DFT results

VNiIr6 [Fmmm] | r2SCAN | per-atom electron population of the occupied V(3d) states: 3.8 | vanadium 3d band centre (filled states only, Fermi level at zero): -2.42 eV | per-atom electron population of the occupied Ni(3d) states: 8.8 | nickel 3d band centre (filled states only, Fermi level at zero): -2.10 eV | per-atom electron population of the occupied Ir(5d) states: 7.9 | iridium 5d band centre (filled states only, Fermi level at zero): -3.87 eV
VCr2Ge [Ama2] | r2SCAN | bulk modulus B_0: 119 GPa